* bare W(110), reaction ZrCp(NMe2)3 → Zr(C5H5)(NMe2)2* + NMe2* (ZrCp(NMe2)3 = (cyclopentadienyl)tris(dimethylamido)zirconium) at a full inhibitor layer of butanethiol (bound by BuSH → C4H9S* + ½ H2; 6.1 per nm²), 1.48 nm² cell, gas at 10 Pa: transition-state theory on optB88-vdW//r²SCAN+rVV10 (remark: not checked against measurements; a surface atom is drawn up, over an unknown barrier; from a constrained structure, not a true saddle; the final products' energy is unknown; with estimated vibrations) log10 of the net rate per site in s⁻¹ at 150 °C, ignoring competing reactions -116.3, log10 of the net rate per site in s⁻¹ at 250 °C, ignoring competing reactions -95.4, log10 of the net rate per site in s⁻¹ at 350 °C, ignoring competing reactions -81.1